Simulation summary

Pt2ZrIn (No. 225); DFT-r2SCAN; states at Fermi level with spin-orbit coupling 0.54 per eV per atom
Sr2Ca6PtAg (Fm-3m); DFT-r2SCAN; states at Fermi level with spin-orbit coupling 0.62 per eV per atom
TlCuOsO5 (C2/c); r2SCAN+U; states at Fermi level with spin-orbit coupling 0.13 per eV per atom
Pd6AuAs (No. 12); DFT-r2SCAN; states at Fermi level with spin-orbit coupling 0.53 per eV per atom
TaTe5 (No. 63); r2SCAN+rVV10; states at Fermi level with spin-orbit coupling 0.44 per eV per atom
Hf6C3ON2 (No. 12); DFT-r2SCAN; states at Fermi level with spin-orbit coupling 0.22 per eV per atom; cohesive energy with spin-orbit coupling 7.62 eV/atom
HfAu2Zn (No. 225); DFT-r2SCAN; states at Fermi level with spin-orbit coupling 0.39 per eV per atom
Mn2CuAu6 (No. 136); DFT-r2SCAN; states at Fermi level with spin-orbit coupling 0.31 per eV per atom
Ac4Tc6O19 (No. 197); DFT-r2SCAN; states at Fermi level with spin-orbit coupling 0.16 per eV per atom
BaAgAu2Ga (No. 119); DFT-r2SCAN; states at Fermi level with spin-orbit coupling 0.39 per eV per atom
PtCu3Zn4 (Pmma); DFT-r2SCAN; states at Fermi level with spin-orbit coupling 0.28 per eV per atom; cohesive energy with spin-orbit coupling 3.07 eV/atom
Ti2PtAu (No. 123); DFT-r2SCAN; states at Fermi level with spin-orbit coupling 0.71 per eV per atom